{"compound": "AlMe3 adsorbed on amorphous HfO2 with 6.7 F per nm²", "system": "0.84 intact molecules per nm²", "method": "RPA@PBEsol//r2SCAN+rVV10", "remark": "not checked against measurements; one small patch, and a learned potential made the glass; counts from the monomer, though the vapour can be largely dimers; the surface is metastable, as it has a lower form", "adsorption energy (negative if bound) [eV]": -1.40}
{"compound": "octafluorocyclobutane adsorbed on fluorinated α-Al2O3(0001), with 15.3 bridging F per nm²", "system": "0.73 intact molecules per nm²", "method": "HSE06-D3//r2SCAN+rVV10", "remark": "not checked against measurements", "adsorption energy (negative if bound) [eV]": -0.26}
{"compound": "MoO2Cl2 on 1 ML Cl-capped Si(111) (one Cl atop each top Si)", "system": "0.87 intact molecules per nm²", "method": "ωB97M-V//r2SCAN+rVV10", "remark": "not checked against measurements", "adsorption energy (negative if bound) [eV]": -0.34}
{"compound": "EtOH adsorbed on amorphous SiO2 with 4.1 OH per nm²", "system": "coverage 0.69 per nm², intact", "method": "RPA@PBEsol//r2SCAN+rVV10", "remark": "the same calculation in CCSD(T)-corrected RPA+rSE missed its lab check; one small patch, and a learned potential made the glass; the surface is metastable, as it has a lower form", "adsorption energy (negative if bound) [eV]": -0.80}
{"compound": "BH3 adsorbate on Mo(111)", "method": "optB88-vdW//rev-vdW-DF2", "remark": "the same calculation in rev-vdW-DF2 missed its lab check", "adsorption energy (negative if bound) [eV]": -2.64}
{"compound": "Ru(tmm)(CO)3 adsorbed on Ru(10-11)", "system": "tmm: trimethylenemethane", "method": "r2SCAN+rVV10//rev-vdW-DF2", "remark": "the same calculation in rev-vdW-DF2 missed its lab check", "adsorption energy (negative if bound) [eV]": -4.97, "formation energy (against Ru(s), CH4(g), H2O(g) and H2(g)) [eV]": 6.57}